compound & space group & method & result \\
\hline
SiONH & Ima2, No. 46 & DFT-PBE & cell volume per atom 12.0 A^3/atom \\
ThBeF$_{6}$ & Fm$\bar{3}$m, No. 225 & r2SCAN0 & calculated minimum vertical gap between the valence and conduction bands 10.30 eV; D$_{calc}$ 4.72 g/cc; ΔE vs. competing phases 231 meV/atom \\
CsScHfO4 & P-1 & hybrid DFT (HSE06) & calculated minimum vertical gap between the valence and conduction bands 5.54 eV \\
Zn$_{4}$CaSr$_{2}$Ba & Pmmn, No. 59 & DFT (r2SCAN) & calculated energy band gap 0.00 eV \\
ferric chloride (FeCl$_{3}$) & R$\bar{3}$, No. 148 & PBE+U & net magnetic moment μ 0.00 μB per atom \\
Ni$_{3}$Cs$_{4}$F$_{12}$ & P2/m, No. 10 & hybrid DFT (HSE06) & Heyd–Scuseria–Ernzerhof (HSE06) energy gap E$_{g}$ 2.53 eV \\
Rb$_{2}$SCl$_{6}$ & Fm$\bar{3}$m, No. 225 & hybrid DFT (HSE06) & calculated minimum vertical gap between the valence and conduction bands 3.01 eV \\
Bi$_{3}$PbK$_{2}$ & P6$_{3}$/mmc, No. 194 & DFT (r2SCAN) & formation enthalpy -0.35 eV per atom \\